[DFT-r2SCAN] HfO8Ti2W (Imm2, orthorhombic), under uniaxial strain of -0.8% in the [010] direction (remark: doubtful: the average over energy may be far from the value at the Fermi level itself, and can even change the other way): average DOS within approximately ±0.4 eV of the Fermi level = 0.282 states/eV per atom, spin polarization ratio near the Fermi energy = 73.31 %
[DFT-PBE] AgHf2 (Fmmm, orthorhombic): average DOS within approximately ±0.4 eV of the Fermi level = 0.507 states/eV per atom
[DFT-PBE] V2Mo2SSe7 (P3m1), on the lattice of Nb2Mo2SSe7: average DOS within approximately ±0.4 eV of the Fermi level = 0.272 states/eV per atom, spin polarization ratio near the Fermi energy = -21.48 %, largest atomic spin magnetic moment = 0.908 μB
[DFT-r2SCAN] ω-tungsten diboride, -2.4% equibiaxial strain in (10-10), other strain components zero: average DOS within approximately ±0.4 eV of the Fermi level = 0.237 states/eV per atom, E(ε) − E(0) = 31.07 meV per atom, average in-plane stress (tensile positive) = -23.64 GPa